Simulation summary

r2SCAN+rVV10 run on MnSn₂S₂Cl₂ [No. 12], (311̄)-oriented surface finished: surface formation energy = 0.3 J m⁻²
r2SCAN run on Na2GaF5 [Cmcm], (110) surface finished: surface formation energy = 0.3 J m⁻²
r2SCAN run on Li7Ag32AuF40 [P4] finished: computed band gap = 0.0 eV
r2SCAN run on Ti₄CoBe₃ [No. 166], (101̄7)-oriented surface finished: surface formation energy = 2.5 J m⁻²
r2SCAN run on Nb₂In₂C [No. 194] finished: theoretical density = 7.99 g/cc, atomization energy per atom = 5.48 eV per atom, density of states at the Fermi level = 0.416 per eV per atom
r2SCAN+rVV10 run on Ge₃₁MoAsTe₇Se₂₄ [No. 8], (010)-oriented surface finished: surface formation energy = 0.5 J m⁻²
r2SCAN run on ScFeRh₂ [No. 225], (111)-oriented surface finished: surface formation energy = 2.1 J m⁻²
r2SCAN run on Cs2Cd3S4 [Ccce] finished: high-frequency dielectric constant ε∞ (r2SCAN) = 4.40
r2SCAN+U run on KMn2FeO6 [C2/m] finished: bulk modulus = 66 GPa
r2SCAN run on RbKCuVTe₄ [No. 13] finished: high-frequency dielectric constant ε∞ (r2SCAN) = 8.04
r2SCAN run on Co₂Pt₆B [No. 225], (331)-oriented surface finished: WF = 5.1 eV
HSE06 run on GeS [No. 31] finished: computed band gap = 1.2 eV [experiment: GeS (Pnma): band gap = 1.77 eV (298 K)]
r2SCAN run on Li₅Pd₃H₅ [No. 123] finished: V/N = 10 Å3/atom
HSE06+D3 run on Cu2ClF3 [Cmc21] finished: computed band gap = 3.6 eV
r2SCAN run on PrB₆ [No. 221] finished: bulk modulus = 181 GPa
PBEsol run on Ta₃Re₂ [No. 139], (105)-oriented surface finished: surface formation energy = 3.3 J m⁻²
r2SCAN run on Ta4Pt5Sn4Ge [I-4] finished: formation energy from the elements = -0.5 eV per atom
PBEsol run on Sc₇In₂N₇ [No. 139] finished: formation energy from the elements = -1.7 eV per atom
r2SCAN run on CaNb2Ga4 [I4/mmm], (110) surface finished: surface formation energy = 1.4 J m⁻²
r2SCAN run on CeThO₄ [No. 59] finished: V/N = 14 Å3/atom
r2SCAN run on GaSbO3 [R-3] finished: magnetic moment = 0.0 μB per atom
r2SCAN+rVV10 run on Na₃BiO₄ [No. 13] finished: theoretical density = 5.56 g/cc, decomposition energy ΔEd (compound minus competing phases) = -76 meV atom⁻¹, atomization energy per atom = 3.74 eV per atom
r2SCAN run on Sr₃LaAl₂Ta₂O₁₂ [No. 224], (111)-oriented surface finished: surface formation energy = 1.1 J m⁻²
HSE06 run on Sr₄Sb₆O₁₉ [No. 201] finished: computed band gap = 4.0 eV